DFT results

MgBe15Si16As16P16 in No. 1 was studied in r2SCANh, where its calculated Eg equals 1.8 eV.
Y16Hf8ON23 in No. 71 (spin polarization neglected) was studied in r2SCAN, where its cell volume per atom equals 13 Å3/atom.
Within r2SCAN+rVV10, the (10-1) surface of RbAgHfTe3 in P21/m is found to have a VBM depth below vacuum of 2.5 eV.
Within r2SCAN+rVV10, beta-GeS2 in No. 14 is found to have a ρ of 2.93 g/cm³, an E_hull (compound itself excluded from the hull) of 8 meV/atom and a cohesive energy (E_coh) of 3.80 eV atom⁻¹. Experimentally, it has a density of 2.935 g/cm³ (α (high-temperature form)). Experimentally, GeS2 (phase not stated) has a cohesive energy of 3.63 eV per atom (heats of formation).
A (10-14) slab of La2Rh3Ga in No. 166 was studied in r2SCAN, where its work function Φ equals 3.0 eV.
Hf5Ga3 in No. 193 was studied in r2SCAN+rVV10, where its shear modulus G equals 83 GPa and its E equals 205 GPa.
Cs3NaTe4 in No. 71 was studied in r2SCAN+rVV10, where its ΔEf equals -1.0 eV atom⁻¹.
ScInTe3 in No. 36 was studied in derived from HSE06, and from the study of doping limits (r2SCAN+rVV10, against HSE06's band edges), where its separation of the n-type and p-type Fermi-level pinning energies equals 1.41 eV.
Hg24Zn7RuSe32 in No. 42 was studied in r2SCAN+rVV10, where its ρ equals 7.54 g/cm³, its E_hull (compound itself excluded from the hull) equals 62 meV/atom, its cohesive energy (E_coh) equals 2.25 eV atom⁻¹ and its electronic DOS g(EF) equals 0.07 per eV per atom.
DyOBr in No. 166 was studied in DD-r2SCANH (remark: 4f levels left out), where its Eg^dir − Eg (DD-r2SCANH) equals 0.44 eV.
Within r2SCAN, La2RhGe3 in No. 191 is found to have a magnetic moment of 0.0 μB/atom.
Within the study of doping limits (r2SCAN, against HSE06's band edges), delafossite CuGaO2 in R-3m is found to have a CBM energy minus n-type Fermi-level pinning energy of 0.64 eV and a p-type pinning energy relative to the VBM of -0.70 eV.
Pt6As in No. 123 was studied in r2SCAN, where its magnetic moment equals 0.0 μB/atom.
A (100) slab of Nb2MoB2 in No. 127 was studied in r2SCAN, where its work function Φ equals 4.0 eV.
NaY2NS2 in P-3m1 was studied in G₀W₀@r2SCAN (with r2SCAN's spin-orbit coupling added), where its calculated G0W0+SOC direct band gap equals 3.21 eV and its calculated Eg,dir − Eg (G0W0+SOC) equals 0.79 eV.
Na2NbI6 in R-3 was studied in r2SCAN+rVV10, where its exfoliation energy (E_exf) equals 12.2 meV/Å^2.
Within r2SCAN, a (001) slab of TiPdAu2 in No. 59 is found to have a surface energy γ of 1.4 J/m².
Sc6Se2S in No. 14 was studied in r2SCAN, where its cell volume per atom equals 21 Å3/atom.
Within an optimally tuned hybrid with spin-orbit coupling, Sc4Ti3SnO14 in R-3m is found to have a calculated Eg of 4.6 eV.
Within r2SCAN, GdTe in Fm-3m is found to have a ΔEf of -1.6 eV atom⁻¹.
CaHo2Te2Se2 in No. 10 was studied in r2SCAN+rVV10 (remark: 4f moments left out), where its magnetic moment equals 0.0 μB/atom.
ZrPtSn in No. 216 was studied in r2SCAN+rVV10, where its magnetic moment equals 0.0 μB/atom.
Within an optimally tuned hybrid (PBE-based, with a spin-orbit correction), Zn2SiO4 in R-3 is found to have a calculated Eg,dir − Eg,fund (OT hybrid functional) of 0.00 eV.
Within r2SCAN+rVV10 (on a learned potential's structures, which DFT didn't relax again where its forces were small, with any size correction from that potential's own relaxations), anatase TiO2 in No. 141 is found to have a migration barrier Em for 3D O diffusion by the vacancy mechanism of 1.37 eV.
Within r2SCAN+rVV10, Er5In2Sb2 in No. 64 is found to have a bulk elastic modulus of 70 GPa.
A (103) slab of ThNi2Si2 in No. 139 (spin polarization neglected) was studied in r2SCAN, where its work function Φ equals 3.9 eV.
A (001) slab of Mg4HgSe5 in No. 119 was studied in r2SCAN+rVV10, where its VBM depth below vacuum equals 6.5 eV.
Within r2SCAN+rVV10, InTe2Se in No. 14 is found to have a cell volume per atom of 31 Å3/atom.
Within a hydrogen-like model (on r2SCAN+rVV10's band mass), a Na interstitial defect in BiSb3Te6 in No. 166 (remark: a hydrogen-like estimate) is found to have a donor ionization energy of 0.00 eV and a depth of the defect's deepest level from the nearer band edge of 0.00 eV.
Within r2SCAN, a (111) slab of half-Heusler ZrIrAs (remark: may be polar) is found to have a surface energy γ of 1.8 J/m².
zinc-blende MgSe in F-43m was studied in r2SCAN+rVV10, without spin-orbit coupling, over all directions, where its conduction-band effective mass equals 0.22 m₀.
ZnIn2GeN4 in No. 31 was studied in r2SCAN+rVV10, where its magnetic moment equals 0.0 μB/atom.